DFT results

Crystal, Symmetry, Theory, Remark, Result
PuHCl₆, C2/c, r2SCAN+rVV10 shifted to the HSE06 gap, -, refractive index in the long-wavelength limit 1.95; high-frequency dielectric constant ε_∞ 3.80; real refractive index (589 nm) 2.17; long-wavelength birefringence 0.256; birefringence at 589 nm 0.376; energy at which direct absorption first reaches 1 per micrometre 2.29 eV
TiTc4Al, Cmmm, DFT (r2SCAN), -, worst-axis ρ_0λ 19.9 ×10⁻¹⁶ Ω m²
NiCo₅, P-62m, DFT (r2SCAN), -, CIELAB lightness L* 87; colour parameter a* -2; CIELAB yellow-blue coordinate b* 0.00; C*_ab 2
Y2ScP3, I4/mmm, DFT (r2SCAN), -, worst-axis ρ_0λ 88.2 ×10⁻¹⁶ Ω m²
Ag₅Mg₇Ba, Imm2, DFT (r2SCAN), -, mean imaginary dielectric constant ε₂ due to interband transitions at wavelengths of 800 to 2500 nm 51
Ta₃S₈Br₆, P-1, r2SCAN+rVV10, -, average Bader volume per Ta atom 12.0 Å^3; average Bader volume per S atom 24.3 Å^3; average Bader volume per Br atom 34.8 Å^3
PtAsS, Pca2₁, DFT (r2SCAN), -, Fermi-level DOS including spin-orbit effects 0.44 per eV per atom
C₁₃H₁₅NOS₂, P2₁, r2SCAN+rVV10, -, m_h* (∥ b) 29 m₀
CdHCl, P2₁/c, DFT (r2SCAN), -, "bandgap (r2SCAN, SOC not included) 2.07 eV"
C₁₁H₉FN₂O₂, P-1, hybrid DFT (HSE06), -, calculated smallest valence-to-conduction band separation at the same k-point 4.26 eV; calculated band gap with SOC 4.26 eV
Zn₂CoY, Cmcm, DFT (r2SCAN), -, shear modulus of elasticity 36.7 GPa; Young's modulus E 95.1 GPa; Poisson's ratio 0.30; ρ 6.76 g cm⁻³; modulus of hydrostatic compression 75.2 GPa; Ranganathan–Ostoja-Starzewski anisotropy index 1.6
Ga₂PtNiTi₂, P-6m2, DFT (r2SCAN), -, d ln μ/d ln V of the magnetic moment μ 2.26; modulus of hydrostatic compression 157 GPa
La2Rh3IrGe4, P-4m2, DFT (r2SCAN), "metallic, and in good metals electrons carry most of the heat", bulk-to-shear modulus ratio 1.75; compressional wave velocity 4.90 km/s; transverse sound velocity 2.79 km/s; average sound velocity 3.11 km/s; Debye temperature T_D 348 K; minimum phonon thermal conductivity 0.83 W/(m K)
RaI₂O₆, C2/c, DFT (r2SCAN), -, mean atomic volume 19.5 Å^3/atom
RuLiCs₂Cl₆, P-3m1, hybrid DFT (HSE06), -, highest Ru on-site moment magnitude within atom-centered spheres 0.77 Bohr magnetons
Tl2RuCl4F2, C2/m, r2SCAN+rVV10, -, m_e*[010] 8.5 m₀; effective electron mass at 22° to the [101] direction 10 m₀
Mo₂CaSrO₈, I-4m2, DFT (r2SCAN), -, bulk-to-shear modulus ratio 2.78; compressional wave velocity 5.22 km/s; transverse sound velocity 2.57 km/s; average sound velocity 2.89 km/s; Debye temperature T_D 342 K; minimum phonon thermal conductivity 0.91 W/(m K)
FrOCN, Ima2, DFT (r2SCAN), -, m_e*[010] 0.45 m₀; conduction-band effective mass along c 0.46 m₀; effective electron mass in the a direction 0.55 m₀
CaLaON, P4/mmm, DFT (r2SCAN), -, bulk-to-shear modulus ratio 1.68; compressional wave velocity 6.46 km/s; transverse sound velocity 3.72 km/s; average sound velocity 4.13 km/s; Debye temperature T_D 482 K; minimum phonon thermal conductivity 1.2 W/(m K)
PtIr₂La₄, I-42d, DFT (r2SCAN), -, CIELAB lightness L* 72; colour parameter a* 2; CIELAB yellow-blue coordinate b* -8; C*_ab 8
Rh₃CaSi₇, R-3c, DFT (r2SCAN), -, Rh 4d electron count per atom (filled states) 8.4; occupied Rh 4d band centre relative to E_F -3.45 eV; Si 3p electron count per atom (filled states) 2.7; occupied Si 3p band centre relative to E_F -4.22 eV
InPt₂Zr₂Sb, I-42d, DFT (r2SCAN), -, slope of E_g versus pressure 9.7 meV/GPa; calculated V(dE_g/dV) -1.38 eV; calculated dE_g^dir/d ln V -1.38 eV; modulus of hydrostatic compression 142 GPa
AgNaKF₆, C2, DFT (r2SCAN), -, valence-band separation E_v1 − E_v2 within the VBM spin channel 1.12 eV; energy separation between the spin-up and spin-down valence-band maxima 0.97 eV
RhPtCuGa, F-43m, DFT (r2SCAN), -, shear modulus of elasticity 71.2 GPa; Young's modulus E 192 GPa; Poisson's ratio 0.35; ρ 13.3 g cm⁻³; modulus of hydrostatic compression 217 GPa; Ranganathan–Ostoja-Starzewski anisotropy index 1.3